wurtzite AlN, (0001) film at -2% biaxial strain, lowest unconstrained path found for polarization reversal in 48 formula units by PBEsol (remark: not checked against measurements) → switching barrier 104.1 meV per formula unit
ferroelectric orthorhombic phase of ZrO₂ with 12.5% Ce on cation sites, the dopants in a cluster of adjacent sites, uniform P → −P switching, O through the cation planes via Pbcm, unstressed Zr₂₈Ce₄O₆₄ cell by LDA (remark: not checked against measurements) → switching barrier 134.1 meV per formula unit, energy of the reversed state relative to the start, with the dopants left in place 0.1 meV per formula unit, spontaneous polarization (half the charge switched along c) 72.2 μC/cm²
polar orthorhombic HfO₂ (space group 29) with cation-site Gd at 6.25% and compensating O vacancies on 1.56% of the O sublattice, σ = 0, Hf₃₀Gd₂O₆₃ SQS (one configuration), homogeneous P reversal through Pbcm, O anions traversing the metal planes by PBEsol (remark: not checked against measurements) → switching barrier 160.5 meV per formula unit, energy of the reversed state relative to the start, with the dopants left in place 3.4 meV per formula unit, spontaneous polarization (half the charge switched along c) 66.9 μC/cm²
polar orthorhombic Hf₀.₅Zr₀.₅O₂ (space group 29) with cation-site La at 6.25% and compensating O vacancies on 1.56% of the O sublattice, (111)-oriented film at +2% epitaxial strain, biaxial, one Hf₁₅Zr₁₅La₂O₆₃ special quasirandom structure, uniform switching through the t-phase by HSE06 on r²SCAN+rVV10 geometries (remark: not checked against measurements; the tetragonal structure is distorted) → switching barrier 40.2 meV per formula unit